Computed values

PBE+D3(BJ) predicts that a 2D form of monoclinic BiSbSeTe2 (Pm, No. 6) (2 layers thick) has a cleaving energy of 0.4 J/m2.